Simulation summary

- the gas-phase dissociation GeBr4 → GeBr3 + Br: r²SCAN-D4//ωB97X-D3(BJ) (remark: not checked against measurements) bond dissociation energy at 0 K 2.99 eV
- amorphous Al2O3 with 7.2 OH per nm², reaction O-H* + Ru(C6H6)(chd) → O-Ru(C6H6)(chd·H)* (Ru(C6H6)(chd) = (benzene)(1,3-cyclohexadiene)ruthenium), 1.11 nm² cell: optB88-vdW//r²SCAN+rVV10 (remark: not checked against measurements; one patch of a glass that a learned potential made; other bonds change too; the slab has a lower form) final-state energy with products adsorbed, relative to reactants at infinite separation -1.04 eV